HSE06 on r²SCAN geometries predicts that an O atom (bonded to 1 In and 2 Ga; 2.81 Å from the defect) at an O vacancy (charge 0; the missing O was bonded to 3 In; nearest metals In at 1.8 Å, In at 2.0 Å, In at 2.0 Å, Ga at 3.2 Å and In at 3.6 Å) in amorphous In-Ga oxide (In:Ga = 1:1) (remark: such values missed their lab check; a learned potential made the glass) has a ¹⁷O quadrupolar coupling constant C_Q of 6.32 MHz.

DFT-r2SCAN gives an O atom (bonded to 2 In and 1 Ga; 3.90 Å from the defect) at interstitial H (charge -1; as a hydroxyl; nearest metals Ga at 2.4 Å, In at 2.8 Å, In at 2.8 Å, Ga at 2.9 Å and Zn at 2.9 Å) in underdense amorphous InGaZnO4 of density 5.53 g/cm³ (remark: such values missed their lab check; a learned potential made the glass; it may ionize in a larger cell; metals trap two of the electrons, and in HSE06 such forms are almost never as stable as charge +1; includes a lasting rearrangement of the glass) a ¹⁷O quadrupolar coupling constant C_Q of 5.24 MHz and an electric-field-gradient (EFG) asymmetry η of 0.28.

LAK on r²SCAN geometries predicts that an O atom (bonded to 3 In at 2.06 to 2.15 Å) in amorphous In2O3 (defect-free, melt-quenched sample 1) (remark: such values missed their lab check; a learned potential made the glass) has a ¹⁷O quadrupolar coupling constant C_Q of 4.67 MHz.

LAK on r²SCAN geometries predicts that an O atom (bonded to 3 In; 1.64 Å from the defect) at interstitial H (charge +1; as a hydroxyl; nearest metals Zn at 2.4 Å, In at 2.5 Å, In at 2.6 Å, In at 2.7 Å and In at 2.7 Å) in amorphous multicomponent oxide with In, Ga and Zn cations in a mole ratio of 4:1:1 (remark: such values missed their lab check; a learned potential made the glass; the sign means little, as η is near 1) has a ¹⁷O quadrupolar coupling constant C_Q of -1.15 MHz.

HSE06 on r²SCAN geometries gives an O atom (bonded to 4 In; 3.64 Å from the defect) at an O vacancy (charge +2; the missing O was bonded to 4 In and 1 Ga; nearest metals Ga at 2.2 Å, In at 2.2 Å, In at 2.4 Å, In at 2.5 Å and In at 2.6 Å) in non-crystalline In-Ga oxide of metal composition In:Ga = 3:1 (remark: such values missed their lab check; a learned potential made the glass; includes a lasting rearrangement of the glass) a ¹⁷O quadrupolar coupling constant C_Q of 3.01 MHz.

DFT-r2SCAN predicts that an O atom (bonded to 3 Zn at 1.89 to 1.91 Å) in amorphous multicomponent oxide with In, Ga and Zn cations in a mole ratio of 5:1:6 (defect-free, melt-quenched sample 3) (remark: such values missed their lab check; a learned potential made the glass) has a ¹⁷O quadrupolar coupling constant C_Q of 3.32 MHz and an electric-field-gradient (EFG) asymmetry η of 0.62.

LAK on r²SCAN geometries gives an O atom (bonded to 3 In; 3.56 Å from the defect) at an O vacancy holding one H (charge +1; as H on metal; the missing O was bonded to 2 In and 1 Ga; nearest metals Ga at 2.0 Å, In at 2.4 Å, In at 2.7 Å, In at 3.1 Å and In at 3.3 Å) in amorphous multicomponent oxide with In, Ga and Zn cations in a mole ratio of 10:1:1 (remark: such values missed their lab check; a learned potential made the glass) a ¹⁷O quadrupolar coupling constant C_Q of 4.29 MHz.

HSE06 on r²SCAN geometries gives an O atom (bonded to 2 Ga and 1 Zn; 3.89 Å from the defect) at interstitial H (charge +1; as a hydroxyl; nearest metals Zn at 2.3 Å, Ga at 2.4 Å, Zn at 2.9 Å, Zn at 3.0 Å and In at 3.0 Å) in amorphous multicomponent oxide with In, Ga and Zn cations in a mole ratio of 2:1:1 (remark: such values missed their lab check; a learned potential made the glass; the structure isn't a minimum in HSE06) a ¹⁷O quadrupolar coupling constant C_Q of 5.05 MHz.

HSE06 on r²SCAN geometries predicts that an O atom (bonded to 1 In and 2 Zn; to 1 In and 3 Zn without the defect; 1.45 Å from the defect) at interstitial H (charge +1; as a hydroxyl; nearest metals Zn at 2.3 Å, Zn at 2.4 Å, In at 2.6 Å, In at 2.6 Å and In at 2.8 Å) in amorphous In-Ga-Zn oxide (In:Ga:Zn = 3:1:2) (remark: such values missed their lab check; a learned potential made the glass) has a ¹⁷O quadrupolar coupling constant C_Q of 3.25 MHz.

LAK on r²SCAN geometries predicts that an O atom (bonded to 4 Zn at 1.92 to 2.02 Å) (the higher in coupling of 2 such) in non-crystalline In-Zn oxide of metal composition In:Zn = 1:5 (defect-free, melt-quenched sample 2) (remark: such values missed their lab check; a learned potential made the glass) has a ¹⁷O quadrupolar coupling constant C_Q of 1.66 MHz.

LAK on r²SCAN geometries gives an O atom (bonded to 1 In, 1 Ga and 1 Zn; 1.98 Å from the defect) at interstitial H (charge +1; as a hydroxyl; nearest metals Ga at 2.4 Å, Ga at 2.4 Å, Zn at 2.4 Å, Ga at 2.7 Å and Zn at 2.9 Å) in amorphous multicomponent oxide with In, Ga and Zn cations in a mole ratio of 1:2:1 (remark: such values missed their lab check; a learned potential made the glass) a ¹⁷O quadrupolar coupling constant C_Q of 3.96 MHz.

DFT-r2SCAN gives an O atom (bonded to 1 In, 1 Ga and 1 Zn; 2.87 Å from the defect) at interstitial H (charge -1; as H on metal; nearest metals Zn at 1.6 Å, In at 2.1 Å, Ga at 2.4 Å, Ga at 3.1 Å and Ga at 3.2 Å) in amorphous multicomponent oxide with In, Ga and Zn cations in a mole ratio of 1:3:2 (remark: such values missed their lab check; a learned potential made the glass; usually not the lowest form at this charge; includes a lasting rearrangement of the glass) a ¹⁷O quadrupolar coupling constant C_Q of 5.10 MHz and an electric-field-gradient (EFG) asymmetry η of 0.24.

LAK on r²SCAN geometries predicts that an O atom (bonded to 1 Ga and 2 Zn at 1.84 to 1.95 Å) in non-crystalline Ga-Zn oxide of metal composition Ga:Zn = 1:5 (defect-free, melt-quenched sample 2) (remark: such values missed their lab check; a learned potential made the glass; the sign means little, as η is near 1) has a ¹⁷O quadrupolar coupling constant C_Q of -4.35 MHz.

HSE06 on r²SCAN geometries predicts that an O atom (bonded to 3 In at 2.10 to 2.19 Å) in amorphous multicomponent oxide with In, Ga and Zn cations in a mole ratio of 5:1:3 (defect-free, melt-quenched sample 2) (remark: such values missed their lab check; a learned potential made the glass) has a ¹⁷O quadrupolar coupling constant C_Q of 3.17 MHz.

DFT-r2SCAN predicts that an O atom (neighbours Zn at 2.00 Å (which has 4 O), In at 2.17 Å (5 O), In at 2.27 Å (5 O), In at 2.28 Å (5 O); 2.82 Å from the defect) at an O vacancy (charge +2; the missing O was bonded to 1 In, 1 Ga and 2 Zn; nearest metals Zn at 1.8 Å, In at 2.3 Å, Zn at 2.5 Å, Zn at 3.0 Å and Ga at 3.1 Å) in amorphous multicomponent oxide with In, Ga and Zn cations in a mole ratio of 1:1:2 (remark: such values missed their lab check; a learned potential made the glass; includes a lasting rearrangement of the glass) has a ¹⁷O quadrupolar coupling constant C_Q of -2.83 MHz and an electric-field-gradient (EFG) asymmetry η of 0.76.

LAK on r²SCAN geometries predicts that an O atom (bonded to 1 In, 1 Ga and 2 Zn; 2.87 Å from the defect) at an O vacancy holding one H (charge -1; as H on metal; the missing O was bonded to 3 In; nearest metals In at 1.7 Å, In at 2.1 Å, In at 2.3 Å, Ga at 3.0 Å and Zn at 3.1 Å) in amorphous multicomponent oxide with In, Ga and Zn cations in a mole ratio of 4:2:3 (remark: such values missed their lab check; a learned potential made the glass; it may ionize in a larger cell; metals trap two of the electrons, and in HSE06 such forms are almost never as stable as charge +1) has a ¹⁷O quadrupolar coupling constant C_Q of 1.81 MHz.